Computed values

When HfZr7Si4 (Amm2) is calculated with SCAN (remark: doubtful: it includes the strain energy of another functional's geometry), the mixing enthalpy with respect to I4/mcm Hf2Si and I4/mcm Zr2Si is 1.634 meV per atom.